DFT results

r2SCAN+rVV10 predicts that the reaction Ga-O-H* + AlMe3 → Ga-O-AlMe2* + CH4 (next cycle's ligand exchange; following O-H* + GaMe3 → O-GaMe2* + CH4 and then O-GaMe2* + H2O → O-GaMe(OH)* + CH4 and then O-GaMe(OH)* + H2O → O-Ga(OH)2* + CH4; the grafted Ga is bonded to one O and one OH of the surface) on (101) face of α-cristobalite (SiO2) bearing 4.9 single silanols (≡Si–OH) per square nanometre (in-plane supercell area of 1.63 nm²) (remark: this method missed its lab check on barriers; the starting surface has a lower form) has an activation energy E_a measured from the adsorbed state of 0.79 eV, a TS energy relative to isolated reactants of -0.71 eV and a ΔE‡_rev (adsorbed products → TS) of 1.50 eV.